| Crystal | System | Theory | Closest Mg-Rh separation at the solute atom [Å] | Bader charge of the Mg solute [e] | Voronoi atomic volume of segregated Mg [Å3] |
|---|---|---|---|---|---|
| Mg at the Σ11 (113)[1-10] symmetric tilt grain boundary in fcc Rh | most stable site, one solute atom per 0.84 nm² | r²SCAN | 2.72 | 1.61 | 14.9 |